Calculated properties

Crystal & Space group & Case & Functional & Remark & Result & experiment \\
\hline
La$_3$AgSnSe$_7$ & P6$_3$ & - & r2SCAN+rVV10 & - & bulk modulus 56 GPa & - \\
Cu₂SmGe₂ & I4/mmm, tetragonal & (103) surface plane & DFT-r2SCAN & on (103), N next to Sm, H to Ge and Sm & NH$_3$ dissociation barrier relative to the adsorbed molecule at the r2SCAN level 1.46 eV; r2SCAN activation energy for NH$_3$ dissociation from the gas phase 0.49 eV; r2SCAN transition-state energy for NH$_3$ dissociation 0.487 eV & - \\
rock-salt NdBi & - & - & DFT-r2SCAN & 4f levels left out & calculated E$_g$ 0.00 eV & - \\
GeSeS & P2$_1$/c & scheme: MBD-FI, parts: layers & HSE06+TS (on r2SCAN+rVV10's structures) & - & E$_{exf}$ (HSE06+TS) 13.6 meV/Å^2 & - \\
U$_3$Pt$_5$Si & Ima2 & - & DFT-r2SCAN & - & mass density 16.33 g/cm^3; signed distance to the hull of all other phases (positive above) 7 meV per atom; cohesive energy 6.45 eV/atom; density of states at the Fermi level 0.80 per eV per atom & - \\
UTi$_3$Tc$_4$ & Pmmm & - & DFT-r2SCAN & - & magnetic moment per atom 0.00 μB/atom & - \\
AgIn2AsTe2 & I-4m2 & - & r2SCAN+rVV10 & - & mass density 5.84 g/cm^3; signed distance to the hull of all other phases (positive above) 10 meV per atom; cohesive energy 3.07 eV/atom & - \\
Cs$_3$ScSe$_3$ & P2$_1$/c & - & DFT-r2SCAN & - & ΔE$_f$ -1.65 eV/atom & - \\
SrEr$_2$Se$_4$ & P2/m & - & r2SCAN+rVV10 & - & mass density 6.00 g/cm^3; signed distance to the hull of all other phases (positive above) 43 meV per atom & SrEr2Se4 (CaFe2O4 type, Pnma): density = 6.44 g/cm³ (X-ray density) \\
TlNbTeO$_6$ & Ima2 & - & DFT-r2SCAN & - & ΔE$_f$ -1.80 eV/atom & - \\
V$_5$C$_2$ & C2/m & point defect He$_{\mathrm{i}}$ & DFT-r2SCAN & - & change in total magnetic moment of the cell on adding one He atom 0.00 Bohr magnetons & - \\
EuCu & Pnma & - & DFT-r2SCAN & - & bulk modulus 38 GPa & - \\
KLi$_2$PS$_4$ & I$\bar{4}$2m & - & r2SCAN+rVV10 & - & atomic volume 21.0 Å3/atom & - \\
La$_{12}$Sb$_3$PO$_{28}$ & C2/m & - & DFT-r2SCAN & - & ε$_∞$ (r2SCAN) 4.20 & - \\
Pu$_2$Ni$_2$In(001) surface & P4/mbm & slab: large & RPBE & - & RPBE adsorption energy of O -2.14 eV & - \\
Ni$_2$InSbO$_6$ & R3 & - & r2SCAN+rVV10 & - & modulus of rigidity (G) 82 GPa; modulus of elasticity in tension 216 GPa & - \\